## BaCaGa4O8 (No. 44), K_{Ba}, optimal growth conditions for forming the defect
r²SCAN with HSE06 band edges results
remark: further charges may be stable
formation energy E_f of the defect with charge 0 for a Fermi level at the top of the valence band: 1.42 eV
formation energy E_f of the defect with charge -1 for a Fermi level at the top of the valence band: 2.78 eV